{"formula": "sulvanite-type copper niobium sulfide", "case": "temperature: 300, mass of: Nb, mass: 180.9", "xc": "Boltzmann equation in r2SCAN, with Nb's mass set to 180.9", "Tr(κph)/3 at T = 300 K from the phonon Boltzmann equation at the r2SCAN level, with one atomic species assigned a different mass [W/mK]": 4.92, "largest principal value of the r2SCAN BTE lattice thermal conductivity tensor at 300 K with the mass of one element artificially altered [W/mK]": 4.92, "lattice thermal conductivity along the least conductive direction at 300 K (BTE, r2SCAN, one element's atomic mass modified) [W/mK]": 4.92, "lattice thermal conductivity anisotropy κ_max/κ_min at 300 K with one element's mass changed (BTE, r2SCAN)": 1.00, "κ_lat (avg., isotopically pure, 300 K, r2SCAN-BTE, mass of one element modified) [W/mK]": 4.96, "average frequency-normalised phonon broadening at 300 K from Boltzmann transport in r2SCAN with a modified mass for one element [%]": 2.33}
{"formula": "tetragonal CdZn3S4", "sg": "I-42m", "case": "temperature: 300, mass of: Cd, mass: 65.4", "xc": "Boltzmann equation in r2SCAN, with Cd's mass set to 65.4", "Tr(κph)/3 at T = 300 K from the phonon Boltzmann equation at the r2SCAN level, with one atomic species assigned a different mass [W/mK]": 20.75, "largest principal value of the r2SCAN BTE lattice thermal conductivity tensor at 300 K with the mass of one element artificially altered [W/mK]": 20.93, "lattice thermal conductivity along the least conductive direction at 300 K (BTE, r2SCAN, one element's atomic mass modified) [W/mK]": 20.39, "lattice thermal conductivity anisotropy κ_max/κ_min at 300 K with one element's mass changed (BTE, r2SCAN)": 1.03, "κ_lat (avg., isotopically pure, 300 K, r2SCAN-BTE, mass of one element modified) [W/mK]": 21.90, "average frequency-normalised phonon broadening at 300 K from Boltzmann transport in r2SCAN with a modified mass for one element [%]": 1.77}
{"formula": "tetragonal La2ReO5", "sg": "I4/m", "case": "temperature: 300, mass of: O, mass: 7.4", "xc": "Boltzmann equation in r2SCAN, with O's mass set to 7.4", "Tr(κph)/3 at T = 300 K from the phonon Boltzmann equation at the r2SCAN level, with one atomic species assigned a different mass [W/mK]": 8.15, "largest principal value of the r2SCAN BTE lattice thermal conductivity tensor at 300 K with the mass of one element artificially altered [W/mK]": 8.23, "lattice thermal conductivity along the least conductive direction at 300 K (BTE, r2SCAN, one element's atomic mass modified) [W/mK]": 8.10, "lattice thermal conductivity anisotropy κ_max/κ_min at 300 K with one element's mass changed (BTE, r2SCAN)": 1.02, "κ_lat (avg., isotopically pure, 300 K, r2SCAN-BTE, mass of one element modified) [W/mK]": 8.15, "average frequency-normalised phonon broadening at 300 K from Boltzmann transport in r2SCAN with a modified mass for one element [%]": 2.08}
{"formula": "zinc-blende beryllium polonide", "case": "temperature: 300, mass of: Be, mass: 1.0", "xc": "Boltzmann equation in r2SCAN, with Be's mass set to 1", "Tr(κph)/3 at T = 300 K from the phonon Boltzmann equation at the r2SCAN level, with one atomic species assigned a different mass [W/mK]": 164.28, "largest principal value of the r2SCAN BTE lattice thermal conductivity tensor at 300 K with the mass of one element artificially altered [W/mK]": 164.28, "lattice thermal conductivity along the least conductive direction at 300 K (BTE, r2SCAN, one element's atomic mass modified) [W/mK]": 164.28, "lattice thermal conductivity anisotropy κ_max/κ_min at 300 K with one element's mass changed (BTE, r2SCAN)": 1.00, "κ_lat (avg., isotopically pure, 300 K, r2SCAN-BTE, mass of one element modified) [W/mK]": 164.28, "average frequency-normalised phonon broadening at 300 K from Boltzmann transport in r2SCAN with a modified mass for one element [%]": 0.27}